| crystal | space group | theory | result |
|---|---|---|---|
| CaCr2As2 | I4/mmm, tetragonal | r2SCAN meta-GGA | chromium 3d occupation number per atom 5.1; occupied Cr 3d band center relative to the Fermi level -2.00 eV; arsenic 4s occupation number per atom 1.7; occupied As 4s band center relative to the Fermi level -11.42 eV; arsenic 4p occupation number per atom 4.2; occupied As 4p band center relative to the Fermi level -3.48 eV |
| Y3IrPtAgIn3 | P-6, hexagonal | r2SCAN meta-GGA | yttrium 4d occupation number per atom 2.0; occupied Y 4d band center relative to the Fermi level -2.41 eV; iridium 5d occupation number per atom 8.1; occupied Ir 5d band center relative to the Fermi level -2.32 eV; platinum 5d occupation number per atom 9.0; occupied Pt 5d band center relative to the Fermi level -3.17 eV |
| Sr3WO6 | C2/m | r2SCAN meta-GGA | tungsten 5d occupation number per atom 3.0; occupied W 5d band center relative to the valence band maximum -3.88 eV; oxygen 2p occupation number per atom 5.1; occupied O 2p band center relative to the valence band maximum -1.79 eV |
| CaEu2Al2Ge4 | C2/m, monoclinic | r2SCAN meta-GGA | germanium 4s occupation number per atom 1.3; occupied Ge 4s band center relative to the Fermi level -8.69 eV; germanium 4p occupation number per atom 3.1; occupied Ge 4p band center relative to the Fermi level -2.74 eV |
| SrGa2P2 | R-3m | r2SCAN meta-GGA | gallium 4s occupation number per atom 1.1; occupied Ga 4s band center relative to the valence band maximum -7.68 eV; gallium 4p occupation number per atom 1.9; phosphorus 3p occupation number per atom 4.1; occupied P 3p band center relative to the valence band maximum -3.68 eV |
| Sm2Rh3Ge5 | Ibam | r2SCAN meta-GGA | germanium 4p occupation number per atom 2.7; occupied Ge 4p band center relative to the Fermi level -3.55 eV |
| BaZn2 | C2/m, monoclinic | r2SCAN meta-GGA | barium 5p occupation number per atom 6.0; occupied Ba 5p band center relative to the Fermi level -14.12 eV; zinc 3d occupation number per atom 10; occupied Zn 3d band center relative to the Fermi level -7.27 eV |
| La2MnGe3 | Fmmm, orthorhombic | r2SCAN meta-GGA | lanthanum 5d occupation number per atom 2.2; occupied La 5d band center relative to the Fermi level -2.23 eV; lanthanum 4f occupation number per atom 0.2; occupied La 4f band center relative to the Fermi level -1.65 eV; manganese 3d occupation number per atom 5.6; occupied Mn 3d band center relative to the Fermi level -3.11 eV |
| CsRb4CuSb2 | R-3m, rhombohedral | r²SCAN+rVV10 | cesium 5p occupation number per atom 6.0; occupied Cs 5p band center relative to the valence band maximum -10.28 eV; rubidium 4p occupation number per atom 6.0; occupied Rb 4p band center relative to the valence band maximum -12.40 eV; copper 3d occupation number per atom 9.8; occupied Cu 3d band center relative to the valence band maximum -1.90 eV |
| AgMnOS | P4/nmm, tetragonal | r2SCAN meta-GGA | sulfur 3p occupation number per atom 4.9; occupied S 3p band center relative to the Fermi level -3.13 eV |
| Sr2InReN4 | P-1, triclinic | r2SCAN meta-GGA | nitrogen 2p occupation number per atom 4.2; occupied N 2p band center relative to the valence band maximum -2.98 eV |
| La2MgCu3Ge4 | P-4m2, tetragonal | r2SCAN meta-GGA | lanthanum 5d occupation number per atom 2.3; occupied La 5d band center relative to the Fermi level -2.67 eV; lanthanum 4f occupation number per atom 0.2; occupied La 4f band center relative to the Fermi level -1.70 eV; copper 3d occupation number per atom 9.7; occupied Cu 3d band center relative to the Fermi level -3.38 eV |
| C12H10CdN2O4 | I4122 | r²SCAN+rVV10 | carbon 2p occupation number per atom 2.7; occupied C 2p band center relative to the valence band maximum -5.10 eV; oxygen 2p occupation number per atom 4.8; occupied O 2p band center relative to the valence band maximum -2.88 eV |
| CaCoF4 | I4/mcm, tetragonal | r²SCAN+U | cobalt 3d occupation number per atom 7.1; occupied Co 3d band center relative to the valence band maximum -2.14 eV; fluorine 2p occupation number per atom 5.8; occupied F 2p band center relative to the valence band maximum -3.27 eV |
| ordered BaPdSb0.5As0.5 | P-6m2, hexagonal | r²SCAN+rVV10 | antimony 5p occupation number per atom 4.1; occupied Sb 5p band center relative to the Fermi level -2.11 eV; arsenic 4s occupation number per atom 1.7; occupied As 4s band center relative to the Fermi level -10.14 eV; arsenic 4p occupation number per atom 4.3; occupied As 4p band center relative to the Fermi level -2.07 eV |
| Ti2Zn3 | I4/mmm, tetragonal | r2SCAN meta-GGA | titanium 3d occupation number per atom 3.2; occupied Ti 3d band center relative to the Fermi level -1.54 eV; zinc 3d occupation number per atom 9.9; occupied Zn 3d band center relative to the Fermi level -7.44 eV |
| ScIrGa4Al | P4/mmm, tetragonal | r2SCAN meta-GGA | gallium 4p occupation number per atom 2.1; occupied Ga 4p band center relative to the Fermi level -4.05 eV; aluminum 3p occupation number per atom 2.1; occupied Al 3p band center relative to the Fermi level -3.83 eV |
| AgAuTe2 | P4/mmm, tetragonal | r2SCAN meta-GGA | tellurium 5p occupation number per atom 4.4; occupied Te 5p band center relative to the Fermi level -3.13 eV |
| RbMnAlTe3 | Cmcm, orthorhombic | r²SCAN+rVV10 | rubidium 4p occupation number per atom 6.0; occupied Rb 4p band center relative to the valence band maximum -12.05 eV; manganese 3d occupation number per atom 5.4; occupied Mn 3d band center relative to the valence band maximum -3.60 eV; aluminum 3p occupation number per atom 1.9; tellurium 5s occupation number per atom 1.8 |
| PbUTaS6 | P-31c, trigonal | r²SCAN+rVV10 | lead 6s occupation number per atom 1.9; occupied Pb 6s band center relative to the valence band maximum -7.39 eV; lead 6p occupation number per atom 1.4; uranium 6d occupation number per atom 2.6; uranium 5f occupation number per atom 2.8; occupied U 5f band center relative to the valence band maximum -1.32 eV |
| Tl2HfSi3O9 | P63/m | r2SCAN meta-GGA | silicon 3p occupation number per atom 0.9; occupied Si 3p band center relative to the valence band maximum -4.65 eV; oxygen 2p occupation number per atom 5.1; occupied O 2p band center relative to the valence band maximum -2.75 eV |
| ErNiO3 | P21/c, monoclinic | r²SCAN+U | erbium 5d occupation number per atom 1.2; occupied Er 5d band center relative to the valence band maximum -3.59 eV; nickel 3d occupation number per atom 8.1; occupied Ni 3d band center relative to the valence band maximum -3.71 eV; oxygen 2p occupation number per atom 5.0; occupied O 2p band center relative to the valence band maximum -3.01 eV |
| SrMnO3 | P63mc, hexagonal | r²SCAN+U | manganese 3d occupation number per atom 4.8; occupied Mn 3d band center relative to the valence band maximum -3.68 eV; oxygen 2p occupation number per atom 5.0; occupied O 2p band center relative to the valence band maximum -2.33 eV |
| ordered LaGa1.5Al1.5 | Pm, monoclinic | r2SCAN meta-GGA | gallium 4p occupation number per atom 2.1; occupied Ga 4p band center relative to the Fermi level -2.89 eV; aluminum 3p occupation number per atom 2.0; occupied Al 3p band center relative to the Fermi level -3.08 eV |